Calculated properties

Q: What does DFT (PBEsol) give for the Ti_3 cluster on the clean wurtzite ZnO(10-10) surface (lowest form found, including any reaction with the surface) (remark: the same calculation in r2SCAN+rVV10 missed its lab check; it reacts with the surface, and a lower structure may well be missing)?
A: The Eb/n relative to isolated adatoms (positive = attractive) is 0.23 eV, the energy per metal atom referenced to the bulk phase of the metal is -1.99 eV and the Eb/n relative to isolated gas-phase atoms (positive = bound) is 7.81 eV.

Q: What does DFT (r2SCAN) give for the Σ59 (3 3 10)[1-10] symmetric tilt grain boundary in bcc W?
A: The radius of the largest sphere that contains no nucleus is 2.28 Å.

Q: What does CCSD(T)//ωB97X-D3(BJ) give for the gas-phase ion-pair formation e⁻ + Nb(NtBu)H → NbH⁻ + NtBu⁺ (rearranged) + e⁻ (remark: not checked against measurements; some of this molecule's thresholds have a large triples correction; a ground state's spin is unsure)?
A: The thermochemical onset at 0 K is 11.00 eV.

Q: What does rev-vdW-DF2//r²SCAN+rVV10 give for the reaction [C2H5O]* + Ru(tmm)(CO)3 → [C2H5O]Ru(tmm)(CO)2* + CO (Ru(tmm)(CO)3 = tricarbonyl(trimethylenemethane)ruthenium) at a full inhibitor layer of ethanol (bound by EtOH → C2H5O* + ½ H2; 5.9 per nm²), less one molecule per cell, on clean molybdenum (110) surface (1.54 nm² cell) (remark: not checked against measurements; the reference layer relaxed to a lower form)?
A: The reaction energy between isolated reactants and isolated products is -0.25 eV.

Q: What does TASK on r²SCAN+rVV10 geometries give for a shorted capacitor of wurtzite Al0.67Sc0.33N (0001) between Al(111) electrodes (8 cation planes thick, ordered alloy with zigzag chains of the rarer cation, fcc Al strained to fit the film, abrupt single-domain model, with 1/3 F added for each outermost cation at its top interface, polarized away from the top interface) (remark: the same calculation in HSE06 missed its lab check; an electrode reconstructed)?
A: The EC − EF at the interface that the polarisation points away from is 2.15 eV, the electron barrier Φe at the interface with positive bound polarization charge is 1.40 eV, the φBp at the interface where P points from the electrode into the film is 1.62 eV and the hole Schottky barrier height with polarization pointing toward the interface is 2.37 eV.

Q: What does optB88-vdW//r²SCAN+rVV10 give for the reaction O-H* + Ti(NMe2)4 → O-Ti(NMe2)3* + HNMe2 (Ti(NMe2)4 = tetrakis(dimethylamido)titanium) on amorphous HfO2 with 6.7 OH per 100 Å² of surface (1.19 nm² cell) (remark: r2SCAN+rVV10 missed its lab check on barriers; includes a rearrangement of the surface; one patch of a glass that a learned potential made; other bonds change too)?
A: The activation barrier relative to the adsorbed state is 0.12 eV.

Task: estimate the r²SCAN+rVV10 result for the reaction O-H* + Sn(iPr)(NMe2)3 → O-Sn(iPr)(NMe2)2* + HNMe2 (first ligand exchange) on bixbyite In2O3(111) with a bridging hydroxyl coverage of 3.4 OH/nm² (1.78 nm² cell).
Answer: interatomic distance of the newly created Sn-O bond in the reaction product 2.02 Å

Q: What does DFT (r2SCAN) give for an O vacancy holding one H in amorphous Ga-Zn oxide (Ga:Zn = 1:1) (charge -1, with H bonded to Ga at 1.53 Å, and 2.16 Å from the nearest O) (remark: a learned potential made the glass; this method's wavenumbers just missed their lab check)?
A: The largest harmonic wavenumber of the hydrogen vibrations is 2082 cm-1 and the Bader atomic charge of H is -0.35 e.

Q: What does HSE06-D3(BJ)//r²SCAN+rVV10 give for the reaction SiHCl3(g) → SiCl3* + H* (dissociative adsorption; SiCl3 goes to the Si rest atom and H to the Si adatom) at an adatom and the nearest rest atom (bare Si and bare Si) on clean Si(111)-2×2 with adatoms (1.54 nm² cell) (remark: its k-points omit Γ, so the gap may be too wide)?
A: The theoretical E_gap (thin slab, incl. surface states, before reaction) is 1.11 eV, the highest occupied level of the slab relative to the vacuum level before the reaction is -5.26 eV, the lowest unoccupied orbital energy of the unreacted slab on the vacuum scale is -4.16 eV, the theoretical E_gap (thin slab, incl. surface states, TS) is 1.08 eV and the theoretical band gap of the thin slab with adsorbed products (surface states included) is 1.02 eV.

Q: What does ωB97M-V//ωB97X-D3(BJ) give for gaseous SnH(CO) (name: carbonylhydridotin) (remark: not checked against measurements)?
A: The IP_ad is 7.01 eV.

Q: What does HSE06-D3(BJ)//r²SCAN+rVV10 give for the reaction OH* + aniline → NHPh* + H2O on β-Si3N4(0001) surface with OH and NH densities of 6.0 and 6.0 nm⁻², respectively (1.50 nm² cell) (remark: r2SCAN+rVV10 missed its lab check on barriers; the slab has a lower form)?
A: The activation barrier relative to the adsorbed state is 2.64 eV and the transition-state level, with the zero of energy at the separated reactants is 1.81 eV.

Q: What does r²SCAN+rVV10 give for SiHMe3 adsorbed on bare Ti(0001) (coverage 0.84 per nm², intact) (remark: the slab's magnetism is unchecked; the slab's magnetism is probably much exaggerated; at best metastable, as a reacted form is lower in r2SCAN+rVV10; some Bader basins are ill defined)?
A: The Q_Bader(adsorbate), net is -0.32 e.

Task: estimate the optB88-vdW//rev-vdW-DF2 result for an overlayer of NH on Si-terminated C49-TiSi2(021) (a < c < b setting) (1.36 nm² cell) (remark: not checked against measurements; the surface itself rearranges).
Answer: mean formation energy per adsorbate at 14.7 per nm², against NH3(g) and H2(g) -0.60 eV and mean formation energy per adsorbate at 15.5 per nm², against NH3(g) and H2(g) -0.56 eV

Task: estimate the DFT (r2SCAN) result for an adsorbed Al atom on Al/Ni-terminated NiAl(110) (CsCl structure) (ideal cut) (remark: not checked against measurements).
Answer: ν0 across [001] from the Vineyard formula 2.3 THz and absolute value of the imaginary vibrational frequency at the transition state, across [001] 0.8 THz

Q: What does r²SCAN+rVV10 give for the reaction nPrCOOH → C4H7O2* + H* (nPrCOOH = butanoic acid) on amorphous Al2O3 with 7.2 OH per 100 Å² of surface (1.11 nm² cell) (remark: this method missed its lab check on barriers; one patch of a glass that a learned potential made; the slab has a lower form)?
A: The activation barrier relative to the adsorbed state is 0.02 eV and the transition-state level, with the zero of energy at the separated reactants is -1.54 eV.

Task: estimate the LDA on r²SCAN+rVV10 geometries result for a shorted capacitor of tetragonal (P4mm) BaTiO3 (001) between Co-ended CoAl(001) electrodes (17 cation planes thick, ending in TiO2, CsCl-type CoAl strained to fit the film, abrupt single-domain model) (remark: the same calculation in HSE06 missed its lab check; carriers spilled into the film in r2SCAN+rVV10, so barriers and fields reflect a pinned band edge, not the interface).
Answer: EC − EF at the interface that the polarisation points away from 0.41 eV, electron barrier Φe at the interface with positive bound polarization charge -0.17 eV, φBp at the interface where P points from the electrode into the film 1.35 eV and hole Schottky barrier height with polarization pointing toward the interface 1.93 eV

Task: estimate the B2GP-PLYP-D3(BJ)//ωB97X-D3(BJ) result for the gas-phase dissociative electron attachment e⁻ + ZnCl2(py) → ZnCl(py)⁻ (as loosely held pieces) + Cl (py: pyridine) (remark: not checked against measurements).
Answer: thermochemical onset at 0 K 2.98 eV

Q: What does r²SCAN ΔSCF on HSE06 geometries give for a Si atom (bonded to 1 H at 1.73 Å and 4 Si at 2.33 to 2.52 Å; bonded to the added H; 7.4 Å into the Si from the Si/SiO2 interface at the channel's upper face) at interstitial H (charge -1; 7.4 Å into the Si from the Si/SiO2 interface at the channel's lower face) in a stack of (001) silicon with HfO2 over an interlayer of SiO2 (remark: atoms' shifts narrowly missed their lab check; one small model of the interface; the frozen core made Si's shifts 12% too large in test molecules)?
A: The XPS binding-energy shift of Si 2p from the same atom's defect-free value is -0.44 eV.

Q: What does r²SCAN+rVV10 give for an antiparallel bilayer of PtS2 in AbC AcB stacking (at -4% biaxial strain, sites lettered from the bottom, anions in capitals) (remark: not checked against measurements)?
A: The vdW gap d_vdW (atomic plane to atomic plane) is 3.054 Å, the potential step (top vacuum minus bottom vacuum) is 77.6 mV, the interlayer C-mode frequency (rigid-layer approximation) is 16.9 cm-1, the layer-breathing mode (LBM) frequency for rigid layers is 27.0 cm-1, the difference in mean electrostatic potential at the atomic sites (upper layer minus lower) is 71.7 mV and the electron transfer from the bottom layer to the top layer is -2.35 ×10¹² cm⁻².

Task: estimate the LAK on r²SCAN geometries result for an O atom (bonded to 1 In and 2 Ga; 3.26 Å from the defect) at an O vacancy (charge +2; the missing O was bonded to 1 Ga and 2 Zn; nearest metals Zn at 2.0 Å, Ga at 2.1 Å, Zn at 2.3 Å, In at 3.5 Å and Ga at 3.6 Å) in amorphous In-Ga-Zn oxide (In:Ga:Zn = 4:2:3) (remark: such values missed their lab check; a learned potential made the glass).
Answer: C_Q(¹⁷O) 4.05 MHz

Task: estimate the DFT (r2SCAN) result for monoclinic (P21/c) Hf0.5Zr0.5O2 with Lu on 12.5% of the cation sites and Nb on 12.5% of the cation sites (stress-free, one quasi-random Hf12Zr12Lu4Nb4O64 cell).
Answer: average clamped static dielectric constant 20.2, lowest principal static dielectric constant at constant strain 16.3, intermediate principal static κ at fixed strain 21.1 and maximum principal static dielectric constant, strain-clamped 23.2

Task: estimate the HSE06 on r²SCAN+rVV10 geometries result for a 4-layer stack of MoSe2 in AbA BcB CaC BcB stacking (sites lettered from the bottom, anions in capitals) (remark: not checked against measurements).
Answer: theoretical energy gap 1.55 eV

Task: estimate the PBEsol ΔSCF on r²SCAN+rVV10 geometries result for a C atom (in C5MoO5; bonded to O and Mo; one of 2 alike) of reacted Mo(CO)6 (split into C5MoO5 (on Al and Ru) and CO (on Al and Ru)) on bare RuAl(110) (coverage 1.00 per nm²) (remark: its lab check passed, but had no case like this; other products may be lower).
Answer: C 1s binding energy (referenced to the Fermi level, calibrated to one measured line) 285.78 eV

Q: What does B2GP-PLYP-D3(BJ)//ωB97X-D3(BJ) give for gaseous HfF4(OMe2) (name: (dimethyl ether)tetrafluorohafnium) (remark: not checked against measurements)?
A: The ionization energy without geometry relaxation is 11.88 eV and the adiabatic IP (cation fragments into a weakly bound complex) is 10.53 eV.